r2SCAN run on ZrSi2O6 (space group C2/c), (11-1) surface finished: surface energy = 1.0 J/m2
r2SCAN run on Al₅RuMn₄ (121) (space group P4/m, tetragonal) finished: surface energy = 1.5 J/m2
r2SCAN run on Pd₄Te (131) (space group Fdd2, orthorhombic) finished: surface energy = 1.1 J/m2
PBEsol run on ThMg (space group P4/nmm), (103) surface finished: surface energy = 1.1 J/m2
r2SCAN run on NbHfSrBaO₆ (311) (space group F4̄3m, cubic) finished: surface energy = 1.5 J/m2
r2SCAN run on rhombohedral lanthanum gallate (022̄1) finished: surface energy = 1.3 J/m2
r2SCAN+U+rVV10 run on Li2Mn2Si2O7 (space group Ama2), (100) surface finished: surface energy = 0.7 J/m2
r2SCAN+rVV10 run on ZnMg₃Te₄ (210) (space group P4̄3m, cubic) finished: surface energy = 0.6 J/m2